Hf5ScN3 (C2/m, monoclinic) by r2SCAN -> ΔE_f -1.35 eV atom⁻¹
AlCaSiH (P3m1, trigonal) by r2SCAN -> ΔE_f -0.47 eV atom⁻¹
Ti2YN3 (I4/mmm, tetragonal) by r2SCAN -> ΔE_f -1.72 eV atom⁻¹
Dy2CF2 (P-3m1, trigonal) by r²SCAN+rVV10 -> ΔE_f -2.76 eV atom⁻¹
Al2GeO5 (Cmcm) by r²SCANh -> ΔE_f -2.73 eV atom⁻¹
CsPd2Sb (Pmmn) by r2SCAN -> ΔE_f -0.50 eV atom⁻¹
Pt2Y6C (C2/m, monoclinic) by HSE06 -> ΔE_f -0.74 eV atom⁻¹
Zn2SrBa2P4 (C2/m, monoclinic) by r2SCAN -> ΔE_f -1.03 eV atom⁻¹
BaSrO2 (R-3m) by HSEsol -> ΔE_f -2.73 eV atom⁻¹
ScTiB4 (P6/mmm) by r2SCAN -> ΔE_f -1.01 eV atom⁻¹
Nd3Co2B2N3 (I4/mmm) by r2SCAN -> ΔE_f -1.12 eV atom⁻¹
Sr3Ga2O6 (R-3c) by HSE06 -> ΔE_f -2.48 eV atom⁻¹
Y4GeN3 (P6_3/mmc, hexagonal) by r2SCAN -> ΔE_f -1.64 eV atom⁻¹
ScBi3Se6 (R-3, rhombohedral) by r²SCAN+rVV10 -> ΔE_f -0.73 eV atom⁻¹
Ta2Zn3O8 (C2/c, monoclinic) by r2SCAN -> ΔE_f -2.43 eV atom⁻¹
Rh2BaSi9 (C2/c, monoclinic) by r2SCAN -> ΔE_f -0.39 eV atom⁻¹